Simulation summary

At the EAM (force field) level, intermetallic TiAu8 in I4/mmm, no. 139 shows a compression modulus of 156 GPa.